{"compound": "tantalum mononitride", "space_group": "P-62m", "system": "Br_{i} diffusion, at rest Br takes a site of N and pushes that atom out, in the slowest direction, within the (001) plane", "method": "PBEsol + harmonic transition-state theory on rescaled r²SCAN geometries and vibrations", "remark": "not checked against measurements; the small cell strains the interstitial, raising its energy; the small cell strains the saddle, raising its energy; one saddle of the network is mostly a move of host atoms, with an assumed prefactor; a lower path may have been missed; most of the impurity would be trapped at vacancies, so a measured diffusivity would be lower", "log10 diffusivity (m²/s, T = 100 °C)": -69.6, "log10 diffusivity (m²/s, T = 400 °C)": -41.1, "log10 diffusivity (m²/s, T = 800 °C)": -28.0, "diffusion Ea (local Arrhenius slope, 400 °C) [eV]": 4.73, "log10 of the diffusion pre-exponential factor D0 (m²/s) at 400 °C": -5.8}
{"compound": "the aqueous reaction HCl + Sc(OH)2(NHScF(OH)(H2O))(H2O) → Sc(OH)2(NH2)(H2O) + ScFCl(OH)(H2O)", "system": "undissociated molecules at 1 mol/L in pure water, no explicit solvent", "method": "r²SCAN-D4/SMD//B3LYP-D4", "remark": "checked against only a few measurements", "reaction Gibbs energy ΔrG at 25 °C [kJ mol⁻¹]": -112.1}
{"compound": "disilicon dinitride oxide", "space_group": "Cmc21", "system": "germanium replacing silicon, net spin 0 μB at charge 0 and 1 μB at charge -1", "method": "hybrid DFT (HSE06)", "remark": "one charge is never the lowest (negative U); from an extrapolated curve; such values missed their lab check", "E_rel (q = -1, from the q = 0 geometry) [eV]": 1.98, "HR factor, q = -1, starting at the q = 0 geometry": 48}
{"compound": "diamond cubic Si", "space_group": "Fd-3m", "system": "Au on Si's site next to interstitial O, net spin 1 μB at charge 0 and 0 μB at charge -1", "method": "HISS", "remark": "such values missed their lab check", "vertical emission energy for radiative electron capture at charge state 0 [eV]": 0.41, "vertical electron photoionization energy of the defect in charge state -1 [eV]": 0.70, "vertical luminescence energy for valence-band hole capture, initial defect charge -1 [eV]": 0.72, "vertical photoionisation energy for hole release from charge state 0 [eV]": 1.01}
{"compound": "single-layer α-In2Se3-structured Al2SeTe2 with atomic planes Te/Al/Se/Al/Te from the bottom up", "system": "in a form with both metals fourfold, on its own relaxed lattice", "method": "r²SCAN+rVV10", "remark": "not checked against measurements", "energy measured from that of the polar configuration [meV per 5-atom cell]": 81.16}
{"compound": "cobalt", "space_group": "Fm-3m", "system": "atomic hydrogen adsorbed on the (111) surface, unreconstructed, with the B step (close-packed, with a triangular microfacet), on the vicinal (332) surface with terraces 11.3 Å wide, one H per 7.3 Å of step, with H at the step, in an fcc hollow, bonded to 2 Co of the step's edge and 1 Co of the terrace", "method": "r²SCAN+rVV10 on rescaled PBEsol geometries", "local magnetic moment on H [μ_B]": 0.0}
{"compound": "graphene (free-standing) with a divacancy whose 4 rim atoms are O instead of C, plus one Cl atom", "system": "at the transition state for passing through", "method": "r²SCAN+rVV10", "remark": "bonds of the sheet break open; the spin state depends on the k-mesh", "total magnetization [μ_B]": 0.00}
{"compound": "wurtzite aluminum nitride", "space_group": "P63mc", "system": "nitrogen self-interstitial, net spin 1 μB at charge -2 and 0 μB at charge -3", "method": "DD-r²SCAN", "remark": "one charge is never the lowest (negative U)", "total mass-weighted distortion ΔQ (-2/-3) [amu^½ Å]": 2.07, "max. atomic displacement, -2/-3 [Å]": 0.34}
{"compound": "monoclinic zirconium dioxide", "space_group": "P21/c", "system": "copper replacing zirconium, in the growth that favours it most, with chemical potentials relative to the elements of -0.47 eV for Cu and -9.04 eV for Zr", "method": "r²SCAN with HSE06 band edges", "remark": "not checked against measurements", "energy of formation for net charge 0 with the electron chemical potential at the VBM [eV]": 3.59}
{"compound": "Ti at an Zr site in a-Cu50Zr50", "system": "mean over sites", "method": "RPBE on r²SCAN geometries", "remark": "not checked against measurements; a learned potential made the glass; the electronic state varies in some hops; only 1 site gave a value; sites were chosen for an easy hop of the host's atom", "ΔE‡ for the hop into a neighboring Zr vacancy [eV]": 0.46}
{"compound": "ZrO2:Ho (Pca2₁, 18.8% cation-site substitution, 4.69% of O sites vacant for charge balance)", "system": "stress-free, one quasi-random Zr26Ho6O61 cell", "method": "hybrid DFT (HSE06)", "remark": "the polar phase is strongly distorted; a more distorted form of the stress-free polar phase is lower", "mean strain-clamped static permittivity, electronic plus ionic": 27.3, "low-frequency dielectric constant along [100], the long axis, at constant strain": 22.4, "κ along b (static, fixed strain)": 26.1, "clamped static relative permittivity along the polar axis c": 33.3}
{"compound": "α-cristobalite SiO2(101) terminated by 4.9 non-geminal single silanol groups per nm²", "system": "reaction O-WF5* + N2H4 → O-WF4(NHNH2)* + HF (co-reactant's ligand exchange; following O-H* + WF6 → O-WF5* + HF; the grafted W is bonded to one O of the surface), 1.63 nm² cell", "method": "ωB97M-V//r²SCAN+rVV10", "remark": "not checked against measurements", "binding energy before reaction (negative if bound) [eV]": -0.99, "energy of reaction between isolated reactants and isolated products [eV]": 0.31, "reaction energy at the most stable site found, from separated reactants to separated products [eV]": -0.31, "E_rxn with the gaseous product still adsorbed, relative to the separated reactants [eV]": -0.04, "energy required to desorb the gaseous product [eV]": 0.35}
{"compound": "reactant complex of the gas-phase ligand exchange Ti(CH3)2Cp2 + AlH3 → TiH(CH3)2Cp + AlH2Cp", "system": "singlet", "method": "ωB97M-V//ωB97X-D3(BJ)", "remark": "not checked against measurements", "enthalpy at 298 K with respect to the infinitely separated reactants [kJ mol⁻¹]": -39.7}
{"compound": "rutile germania", "space_group": "P42/mnm", "system": "cobalt replacing germanium, charge -1, atom: O with 2 Ge at 1.85 to 1.86 Å and 1 Co at 1.89 Å, 1.9 Å from the defect", "method": "r²SCAN ΔSCF", "remark": "such values missed their lab check", "O 1s binding energy shift with respect to the pristine bulk [eV]": -0.82, "initial-state O 1s binding-energy shift with respect to the pristine crystal [eV]": -0.67, "final-state contribution to the O 1s core-level shift relative to the perfect crystal [eV]": -0.15}
{"compound": "fluorinated w-ZnO(10-10) (11.9 F/nm²)", "system": "ligand transfer F* + CH3OH → OCH3* + HF, which hands OCH3 to a top Zn atom (originally bonded to 4 F and 1 O), 1.34 nm² cell", "method": "r²SCAN+rVV10", "remark": "the surface is metastable, as it has a lower form", "Bader charge on the reacting F atom in the transition state [e]": -0.75, "Bader charge on the reacting H atom in the transition state [e]": 0.73, "Bader charge on the reacting O atom in the transition state [e]": -1.17}
{"compound": "amorphous In-Ga-Zn-O (In:Ga:Zn = 3:1:1)", "system": "In atom (bonded to 4 O; to 5 O without the defect; 2.50 Å from the defect) at an O vacancy (charge +2; the missing O was bonded to 4 In; nearest metals In at 2.2 Å, In at 2.5 Å, In at 2.6 Å, In at 2.7 Å and In at 3.1 Å)", "method": "DFT (r2SCAN)", "remark": "not checked against measurements; a learned potential made the glass; without the cell's charged background, about 0.2 eV higher per unit of positive charge; with the core hole its sign may differ", "initial-state In 1s core-level shift (CLS) from the mean In binding energy in the defect-free film [eV]": 0.91, "ΔEB(In 1s, initial state) with respect to the same site in the defect-free cell [eV]": 0.41}